Computed values

* Ce1 Ge1 Ti1 in I4/mmm, (100) surface plane, 6.0 Å thick film: PBEsol workfunction 3.38 eV
* Pd3 Te2 in Ibam, (010) surface plane, 5.5 Å thick film: r2SCAN workfunction 4.68 eV
* Fe1 Ga1 Hf1 Ir1 in F-43m, (110) surface plane, 8.7 Å thick film: HSE06 (remark: doubtful: this k-mesh is coarse for a metal) workfunction 4.47 eV
* L12 NbRh3, (311) surface plane, 7.0 Å thick film: r2SCAN+rVV10 workfunction 4.36 eV
* Fe in Fm-3m, (111) surface plane, 11.8 Å thick film: r2SCAN (remark: doubtful) workfunction 4.79 eV; vs lab value: Fe (Im-3m): work function 4.3 eV (single crystal, (111) face)
* WPt5 in R32, (10-10) surface, 8.3 Å film: r2SCAN workfunction 5.15 eV
* Ga2 V1 Zn1, (100) surface slab, thickness ≈ 9 Å, Nb substituted for the outermost V: r2SCAN (remark: doubtful) workfunction 4.48 eV
* Co3 Ni3 Ru1 in R3m, (11-20) surface plane, 3.8 Å thick film: r2SCAN (remark: doubtful) workfunction 4.21 eV
* PdAuBi4 in P21/c, (010) surface, 10.2 Å film: HSE06 workfunction 4.09 eV
* Al2 Cr1 Mn1 in P4mm, (110) surface plane, 4.1 Å thick film: PBEsol (remark: doubtful) workfunction 4.58 eV
* Hf2RuAu6 in C2/m, (100) surface, 12.0 Å film: HSE12s workfunction 4.32 eV
* Ge1 La1 Mg2 Sn1 in I4mm, (100) surface plane, 6.6 Å thick film: r2SCAN workfunction 3.79 eV
* CoAl in P3m1, (11-20) surface, 5.3 Å film: PBEsol workfunction 4.31 eV
* Ag1 Ge1 S2 Se1 in C2/m, isolated sheet, 2 layers thick: rVV10 workfunction 5.70 eV
* GaGe2Bi in I-42d, (110) surface, 10.6 Å film: HSE06 workfunction 4.24 eV
* TiPt2Al, (110) film, about 8 Å thick, with In for the outermost Al: HSE06 (remark: doubtful) workfunction 4.42 eV
* C1 Fe1 Ge2 Mn1 Sc2 in Cm, (010) surface plane, 5.5 Å thick film: BLYP workfunction 3.44 eV
* Ca3 Mg4 Sc1 in P4/mmm, (110) surface plane, 10.7 Å thick film: r2SCAN+D3(BJ) workfunction 3.26 eV
* In1 Pt2 Sb1 Sr1 in P2_1/m, (010) surface plane, 9.0 Å thick film: PBEsol (remark: doubtful: the cells may differ in a second way, such as a distortion that only some of them made, so their differences needn't come from the stated change) workfunction 3.83 eV
* beta-RbCO2, (010) surface plane, 5.6 Å thick film: PBEsol workfunction 3.58 eV
* S1 Sc4 in R-3m, (10-11) surface plane, 11.7 Å thick film: r2SCAN-L workfunction 2.88 eV
* C2 Si1 Ta1 in Cm, (010) surface plane, 6.5 Å thick film: SOGGA (remark: doubtful) workfunction 4.08 eV
* HfZrMo in I4mm, (100) surface, 8.4 Å film: SG4 workfunction 3.27 eV
* Cu4 Mn1 Sc5 in P4/mmm, (101) surface plane, 12.5 Å thick film: r2SCAN (remark: doubtful) workfunction 3.60 eV
* Al1 V1 W1 in P3m1, (11-20) surface plane, 4.3 Å thick film: MS0 workfunction 4.53 eV
* LiInF3 in P-1, (001) surface, 13.2 Å film: r2SCAN workfunction 5.50 eV
* Mo1 Ta3, (100) surface slab, roughly 9 Å in thickness, a {110} face of the cubic parent, outermost molybdenum substituted with chromium: HSE06 workfunction 4.74 eV
* SrMgLaIn in F-43m, (110) surface, 11.2 Å film: r2SCAN+rVV10 workfunction 3.25 eV
* RhCo in I41/amd, (100) surface, 3.6 Å film: PBEsol workfunction 4.85 eV
* B1 Ni1 in Cmcm, (001) surface plane, 7.4 Å thick film: PBEsol workfunction 5.26 eV
* Al2 Ba1 Si2 in I4/mmm, (101) surface plane, 4.0 Å thick film: SOGGA workfunction 4.59 eV
* Ag1 Hf1 Zn1 in P-6m2, (11-20) surface plane, 11.3 Å thick film: r2SCAN workfunction 4.50 eV